When the H–Ge3–Br film compressed by 1.5% and hole-doped to 8×10¹² cm⁻² is calculated with our DFT code (LDA, rigid bands), the Stark-effect gap shift ΔE_g is -55 meV.
We ran our DFT code (LDA, rigid bands) on a 0.5% tensile-strained Br–Ge1Si1–H slab at a sheet electron density of 1.5×10¹³ cm⁻² and found that its Stark-effect gap shift ΔE_g is 37 meV.
When H|Ge4|NC at +1.5% strain with 11×10¹² electrons per cm² is calculated with Quantum ESPRESSO (PBE, charged gate), the Stark-effect gap shift ΔE_g is -66 meV.
We ran DFT (r2SCAN) on Br|Si3|CH3 at −1.2% strain with 9×10¹² electrons per cm² and found that its Stark-effect gap shift ΔE_g is 20 meV, its V_g is 0.838 V and its capacitance-equivalent thickness t_CET is 1.48 nm.
When NC|Si3|CH3 with 12×10¹² holes per cm² is calculated with Quantum ESPRESSO (PBE, charged gate), the Stark-effect gap shift ΔE_g is 1 meV, the V_g is -4.85 V and the capacitance-equivalent thickness t_CET is 1.69 nm.
When F/Si3/H (strain ε = −1%, electron density n_s = 1.5×10¹³ cm⁻²) is calculated with VASP (PBE, rigid bands), the Stark-effect gap shift ΔE_g is 31 meV and the capacitance-equivalent thickness t_CET is 1.83 nm.
We ran VASP (PBE, rigid bands) on F/Si4/H (strain ε = −1%, electron density n_s = 1.5×10¹³ cm⁻²) and found that its Stark-effect gap shift ΔE_g is 32 meV.
When Cl-terminated Si2 with Br on the opposite face at +2% strain and 2.5×10¹³ electrons/cm² is calculated with Quantum ESPRESSO (PBE, charged gate), the Stark-effect gap shift ΔE_g is -19 meV, the V_g is 1.59 V and the capacitance-equivalent thickness t_CET is 1.48 nm.
When H|Ge1Si2|Cl at −1% strain with 5×10¹² holes per cm² is calculated with our DFT code (LDA, rigid bands), the Stark-effect gap shift ΔE_g is 58 meV and the capacitance-equivalent thickness t_CET is 1.81 nm.
We ran our DFT code (LDA, rigid bands) on H–Si1Ge1–CH3 compressed by 2.5% and doped with 1.2×10¹³ e⁻/cm² and found that its Stark-effect gap shift ΔE_g is -59 meV, its V_g is 2.00 V and its capacitance-equivalent thickness t_CET is 1.68 nm.
When a 3% tensile-strained H/Si5/H film with a sheet hole concentration of 2.4 × 10¹³ cm⁻² is calculated with our DFT code (LDA, charged gate), the Stark-effect gap shift ΔE_g is -46 meV, the V_g is -2.41 V and the capacitance-equivalent thickness t_CET is 1.72 nm.
When the Cl/Si3Ge1/H slab under 1.5% compressive strain with a hole density of 8×10¹² cm⁻² is calculated with our DFT code (LDA, rigid bands), the Stark-effect gap shift ΔE_g is -117 meV.